Simulation summary

SCAN run on KAgCl3 (R-3c) finished: density of states within about 0.2 eV of the Fermi level = 0.266 states/eV per atom
r2SCAN-L run on palladium telluride (PdTe) (No. 216) finished: density of states within about 0.2 eV of the Fermi level = 0.872 states/eV per atom, mean Fermi velocity = 6.909 10⁵ m/s, energy relative to the P63/mmc structure = 195.8 meV/atom
LDA (VWN) run on zirconium thallium cadmium carbide (Zr4TlCdC2) (No. 187) finished: density of states within about 0.2 eV of the Fermi level = 0.597 states/eV per atom
DFT (r2SCAN) run on tantalum niobium vanadium nitride (TaNbVN3) (No. 156), (0001) biaxial strain, ε = +1.5% finished: density of states within about 0.2 eV of the Fermi level = 0.098 states/eV per atom, energy relative to the unstrained cell = 10.60 meV/atom, mean in-plane stress, positive in tension = 11.09 GPa
WC run on vanadium oxide (VO2) (No. 225) finished: density of states within about 0.2 eV of the Fermi level = 0.682 states/eV per atom, mean Fermi velocity = 1.407 10⁵ m/s, spin polarisation near the Fermi level = 100 %, largest spin moment on one atom = 1.003 μB
SG4 run on Nb6NiPt (Pm-3) finished: density of states within about 0.2 eV of the Fermi level = 1.132 states/eV per atom, shear modulus (Hill average) = 90.24 GPa, Young's modulus (Hill average) = 236.9 GPa, elastic constant C11 = 399.9 GPa, elastic constant C12 = 116.4 GPa, elastic constant C44 = 66.16 GPa
r2SCAN+SOC run on L12 Al3Ti finished: density of states within about 0.2 eV of the Fermi level = 0.557 states/eV per atom
DFT-LDA run on InSbSe2Te (No. 156) finished: density of states within about 0.2 eV of the Fermi level = 0.065 states/eV per atom